[DFT (PBEsol)] HfWO4 [Pmmm], (010) surface, 10.3 Å film: surface energy = 1.2 J/m²